## PdAgCo2 in P2/m, +1% uniaxial strain parallel to [001]
revPBE results
average DOS within approximately ±0.2 eV of the Fermi level: 1.125 states/eV per atom
avg. Fermi velocity vF: 2.904 10⁵ m/s
spin polarisation of the electronic states near the Fermi level: -73.49 %
largest atomic spin magnetic moment: 1.875 μ_B

## tetragonal LaC2, under 8 GPa
revPBE+D3(BJ) results
average DOS within approximately ±0.2 eV of the Fermi level: 0.318 states/eV per atom
avg. Fermi velocity vF: 7.607 10⁵ m/s

## WVSe4, free-standing 2D crystal, lattice fixed to that of NbWSe4
r²SCAN+rVV10 results
average DOS within approximately ±0.2 eV of the Fermi level: 0.512 states/eV per atom

## FeZr6Te2 in P-62m, shear strain of +0.75% between the [0001] and [11-20] directions
PBEsol results
average DOS within approximately ±0.2 eV of the Fermi level: 0.856 states/eV per atom
strain energy: 0.286 meV per atom
shear stress: 0.582 GPa

## BiV6Sb in P-6m2
PBE results
average DOS within approximately ±0.2 eV of the Fermi level: 0.877 states/eV per atom

## HfTlAlAs2 in P-4m2
PBE results
average DOS within approximately ±0.2 eV of the Fermi level: 0.712 states/eV per atom

## InCu3O2 in R-3m
LDA results
average DOS within approximately ±0.2 eV of the Fermi level: 0.087 states/eV per atom

## InCu in R-3m
PBEsol results
average DOS within approximately ±0.2 eV of the Fermi level: 0.409 states/eV per atom